freestanding anatase (I41/amd) TiO2 (112) slab with 6 cation layers, each surface carrying 1 added HF per 29 Å² by r2SCAN+rVV10 (remark: not checked against measurements) -> surface energy per unit area (mean of both faces, relative to the crystal and free HF at 0 K) 0.2 J m⁻², reaction energy per HF taken up by the bare film (negative if exothermic) -1.728 eV